Within DFT (r2SCAN), potassium in an interstitial position (K<sub>i</sub>) in fluorite CaF<sub>2</sub> is found to have a shortest K–F bond length, q = +1 of 2.40 Å.